Computed values

formula  symmetry  system  theory  remark  result
monoclinic gallium(III) oxide  -  silver at the gallium position, Ga site surrounded by 6 O atoms averaging 2.00 Å away, m_tot(q = +2) = 0 μB, m_tot(q = +1) = 1 μB  DD-r2SCAN  -  (2+/1+) CTL above the VBM 0.80 eV; (2+/1+) CTL below the CBM 4.74 eV
clean alpha-Al₂O₃ (0001)  -  ordered monolayer of the amine C8H19N (R-NH2 → RNH2*, R = octyl)  r2SCAN+rVV10 on rev-vdW-DF2 geometries  not checked against measurements; a small difference, which magnifies errors  incremental reaction energy per added molecule (2.56 → 3.41 nm⁻², negative if exothermic) -1.9 eV; incremental reaction energy per added molecule (3.41 → 5.11 nm⁻², negative if exothermic) -1.6 eV
reaction step from WOCl₄* and AlH₂* to WOCl₃* and AlH₂Cl* on the W(110) facet  -  -  r2SCAN+rVV10//rev-vdW-DF2  this method puts whole depositions too far uphill  ΔrE for separately adsorbed species -1.32 eV
amorphous InGaZnO4  -  O atom (bonded to 1 In, 1 Ga and 1 Zn at 1.80 to 2.18 Å), defect-free, quenched sample 2  HSE06 on r2SCAN geometries  such values missed their lab check; a learned potential made the glass  ¹⁷O quadrupolar coupling constant C_Q 5.80 MHz
w-aluminum nitride  -  boron-nitrogen pair (B_Al–Nᵢ), global-minimum configuration found for each charge state  HSE06  the spin is unsure; not checked against measurements  (1+/0) CTL above the VBM 1.60 eV; shift per unit pressure of the (+1/0) defect level measured from the valence band edge, ET − EV -7 meV/GPa; pressure coefficient of the energy separation from the (+1/0) level up to the CBM 51 meV/GPa
4H-SiC  P63mc  Zn on C's site, 4H polytype, hexagonal (h) C site, neutral, 2 unpaired electrons, 1e20 defects/cm³  r2SCAN + T-matrix and Boltzmann transport  this method missed its lab check; leaves out scattering by the defect's spin or reorientation  mean phonon-defect scattering rate at 2 THz (force-constant perturbation only) 1.7 ns⁻¹; mean phonon-defect scattering rate at 3 THz (force-constant perturbation only) 12 ns⁻¹; mean phonon-defect scattering rate at 4 THz (force-constant perturbation only) 70 ns⁻¹; mean phonon-defect scattering rate at 6 THz (force-constant perturbation only) 330 ns⁻¹; mean phonon-defect scattering rate at 8 THz (force-constant perturbation only) 220 ns⁻¹; mean phonon-defect scattering rate at 12 THz (force-constant perturbation only) 140 ns⁻¹
HF₂⁻ attack on a Hf(OH)₃-OHf(OH)₃ cluster representing HfO₂ with Hf–O bond rupture in aqueous medium  -  no further explicit waters, etchant at 1 mol/L, a path on which the metal first binds the new group  ωB97M-V/SMD//B3LYP-D4  this method missed its lab check; includes the metal's uptake of water; the metal may hold too few waters; with so few waters the separated reactants lie too high, so the etchant seems too reactive; forms with a further bridge, which can be much lower, were left out  electronic energy change on forming the reactant complex from the isolated reactants -53.7 kJ/mol; E_elec rel. to isolated reactants (TS1, Hf-F formation/H transfer) -46.9 kJ/mol; electronic energy of INT1 (scissile bond intact, new group other than water bound to the metal) relative to the isolated reactants -121.1 kJ/mol; electronic energy of the second transition state (formation of the Hf–F bond) with respect to the isolated reactants -96.1 kJ/mol; electronic energy of the second intermediate (bond intact, new non-water ligand on the metal) relative to separated reactants -181.0 kJ/mol; electronic energy of the third transition state (hydrogen transfer) with respect to the separated reactants -94.7 kJ/mol
clean TiC(100)  -  MoCl5 adsorbed, 10 Pa gas pressure, 1.21 nm² cell  transition-state theory on optB88-vdW//r2SCAN+rVV10  not checked against measurements  lg θeq for molecular adsorption at 250 °C, with no reactions considered 0.0
α-cristobalite SiO₂(101) surface with a single-silanol density of 4.9 nm⁻²  -  reaction O-H* + SiMe3(OMe) + MeNH2 → O-SiMe3* + MeOH + MeNH2 (first ligand exchange), periodic surface cell, 1.63 nm²  ωB97M-V//r2SCAN+rVV10 with a CCSD(T) cluster correction  not checked against measurements  energy of co-adsorbing both molecules ahead of reaction (negative when bound) -1.60 eV; E_rxn (separated products vs. separated reactants) -0.28 eV; energy of reaction from isolated reactants to adsorbed products, before any product desorbs -1.53 eV; E_des (both gaseous products together) 1.25 eV
gaseous GeCl(OH)2  -  name: chlorodihydroxogermanium  ωB97X-D3(BJ)  -  Ge Hirshfeld charge 0.45 e; Cl Hirshfeld charge -0.18 e; q_Hirshfeld per OH ligand -0.14 e; Ge Hirshfeld spin population 0.60; Cl Hirshfeld spin population 0.15; integrated spin density per hydroxyl ligand (Hirshfeld partitioning) 0.12
gaseous Ni(CO)(CNMe)  -  name: carbonyl(methyl isocyanide)nickel  B2GP-PLYP-D3(BJ)//ωB97X-D3(BJ)  not checked against measurements; the double hybrid and the other functionals disagree  ionisation energy (vertical) 7.92 eV; first adiabatic ionization energy 7.84 eV
HCN adsorbed on Ir(111) precovered with 3.9 C per nm²  -  1.03 nm² cell  RPBE//rev-vdW-DF2  the same calculation in rev-vdW-DF2 missed its lab check on clean surfaces; the search may have missed a lower arrangement of the layer  Ead (negative = bound) -0.44 eV; change in adsorption energy relative to the clean surface (positive = weaker binding) 0.23 eV
splitting of chemisorbed SiCl₂I₂ into adsorbed SiClI₂ and a chlorine adatom on Si-terminated CoSi₂(111)  -  -  RPBE//rev-vdW-DF2  -  Ea,app (from the gas-phase reactant) 1.51 eV
zinc-blende AlP  F-43m  Zr on Al's site, in the growth that favours it most, with chemical potentials relative to the elements of -1.75 eV for Zr and -0.12 eV for Al  r2SCAN with HSE06 band edges  not checked against measurements  defect formation energy ΔHD,q (q = +1, EF = EV) 0.95 eV; defect formation energy ΔHD,q (q = -1, EF = EV) 5.46 eV; formation energy with the Fermi level at midgap 2.10 eV
non-crystalline In–Ga–Zn oxide with [In]:[Ga]:[Zn] = 1:3:6  -  O atom (bonded to 1 Ga and 2 Zn at 1.83 to 1.97 Å), melt-quench model no. 4, without defects  LAK on r2SCAN geometries  such values missed their lab check; a learned potential made the glass  ¹⁷O quadrupolar coupling constant C_Q 5.85 MHz
hydroxylated monoclinic HfO2(-111), with 2.3 terminal OH and 2.3 bridging OH per nm²  -  surface Hf atom (bonded to 7 O; 1.6 Å below the adsorbate-free surface's top heavy atom) beside reacted HF (split into F (on Hf) and H (on O)), coverage 0.76 per nm²  r2SCAN ΔSCF on r2SCAN+rVV10 geometries  its lab check passed, but had no case like this; its calibration, in a metal, may not carry over; other products may be lower; less sure for a transition metal in a compound  Hf 4f7/2 XPS peak position on a binding-energy scale zeroed at the adsorbate-free surface's vacuum level and calibrated with one measured line 21.63 eV
bare TiSi₂ (001) substrate (C54 phase)  -  O atom (bonded to C, and to Ti of the surface; one of 2 alike) of intact adsorbed W(CO)6, areal coverage of 0.64 per square nanometer  RPBE ΔSCF on r2SCAN+rVV10 geometries  its lab check passed, but had no case like this; the thin slab distorts; the surface is metastable, as it has a lower form; at best metastable, as a reacted form is lower  O 1s binding energy (referenced to the Fermi level, calibrated to one measured line) 530.27 eV
c-silicon  -  zinc-oxygen pair (Zn_Si–Oᵢ), global-minimum configuration found for each charge state  HSE06  -  ΔE^f (q = -1, EF = Ev, hydrostatic, ΔV/V0 = +1.5%) -125 meV; E_f(ε) − E_f(0) for charge state q = -1 with EF at the VBM, biaxial strain ε = +2% in the (001) plane, most favorable orientation -444 meV; formation enthalpy change of the defect in charge state -1 with uniaxial loading along [110] to +1% strain, preferred orientation, Fermi energy at the valence-band edge -158 meV
CH₃CHCH₂* → CH₂CHCH₂* + H* on Rh(111)  -  -  harmonic transition-state theory on RPBE//rev-vdW-DF2  -  log₁₀ of the forward rate constant kf (s⁻¹) at 200 °C 8.2; log₁₀ of the forward rate constant kf (s⁻¹) at 300 °C 9.0; log₁₀ of the forward rate constant kf (s⁻¹) at 400 °C 9.5; log10 of the backward rate constant in site⁻¹ s⁻¹ at 300 °C and unit coverages 6.8; base-10 logarithm of the reactive sticking coefficient at 300 °C -5.9
one Ga atom on free-standing monolayer 1H-MoS2 with a 21.8° tilt boundary of pentagons and heptagons, with S-S bonds  -  -  rev-vdW-DF2 on r2SCAN+rVV10 geometries  the same calculation in r2SCAN+rVV10 missed its lab check  adsorption energy at the most stable site, relative to the isolated atom (positive = bound) 2.38 eV; energy of the transition state for crossing the sheet, with the free atom as zero -1.02 eV; most favourable site energy, adatom on the perfect sheet taken as zero -1.06 eV; energy relative to an adatom on the pristine sheet at the transition state for passing through 0.30 eV
neutral K atom interacting with a neutral Tc atom in vacuum  -  lowest-lying state found, rV(r)/(Z_1Z_2) in atomic units  scalar-relativistic r2SCAN  not checked against measurements; r2SCAN's free Tc atom has a configuration that isn't the lowest in CCSD(T)  screening function at r = 2.6 Å -8.82e-05
clean Ru(0001)  -  bis(cyclopentadienyl)dimethylhafnium adsorbed, simulation cell cross-section 1.01 nm²  r2SCAN+rVV10  -  shortest carbon–ruthenium distance, from the molecule to the surface 2.18 Å; Δd/d0 of the molecule's most elongated C-C bond upon adsorption 5 %; sum of the Bader net atomic charges over the adsorbed molecule -0.21 e
dissociation of adsorbed BH₃ into adsorbed BH₂ and H on Cl-precovered Mo(110) (5.3 Cl atoms per nm²)  -  cell cross-section 1.12 nm^2  harmonic transition-state theory on r2SCAN+rVV10//rev-vdW-DF2  the same calculation in rev-vdW-DF2 missed its lab check on clean surfaces' barriers; the layer rearranges into a higher form than its reference, and a lower one may exist  log10 of the backward rate constant in site⁻¹ s⁻¹ at 300 °C and unit coverages 7.8
HfBr₄ on bare θ-phase TaN(0001) terminating in Ta  -  molecular adsorption, coverage 1.12 nm⁻²  r2SCAN+rVV10  partly dissociated, with a bond stretched by over 18%; the surface is metastable, as it has a lower form; at best metastable, as a reacted form is lower in r2SCAN+rVV10  shortest Hf_ads–Ta_surf bond distance 2.81 Å; shortest Br_ads–Ta_surf bond distance 2.70 Å; largest Br-Hf bond length change upon adsorption 0.640 Å